DFT results

crystal, system, functional, remark, result
monoclinic HfO2(-111) with hydroxyl coverages of 2.3 OH/nm² (terminal) and 2.3 OH/nm² (bridging), "reaction O-AlMeCl* + H2O → O-AlCl(OH)* + CH4 (co-reactant's ligand exchange; following O-H* + AlMe2Cl → O-AlMeCl* + CH4; the grafted Al is bonded to one O and one OH of the surface), 1.31 nm² cell", ωB97M-V//r2SCAN+rVV10, not checked against measurements, "E_ads of the unreacted molecule (negative = bound) -1.43 eV; reaction energy from separated reactants to separated products -1.38 eV; reaction energy from separated reactants to separated products, best site found -1.82 eV; ΔE_rxn from the separated reactants to the adsorbed products, prior to desorption -1.70 eV; desorption energy of the gas-phase product 0.32 eV"
(101) surface of α-cristobalite SiO2 with 4.9 Q³ silanols per nm², "reaction O-La(iPrCp)2* + H2O + H2O → O-La(iPrCp)(OH)* + iPrCpH + H2O (co-reactant's ligand exchange; following O-H* + La(iPrCp)3 → O-La(iPrCp)2* + iPrCpH; the grafted La is bonded to two O and two OH of the surface), 1.63 nm² cell", HSE06-D3(BJ)//r2SCAN+rVV10, not checked against measurements, "binding energy of both co-adsorbed molecules before reaction, negative if bound -1.61 eV; reaction energy from separated reactants to separated products 0.49 eV; overall reaction energy at the most favourable site found (isolated reactants → isolated products) 0.46 eV; energy of the adsorbed products relative to the separated reactants, prior to desorption -0.98 eV; combined desorption energy of both gaseous products 1.47 eV"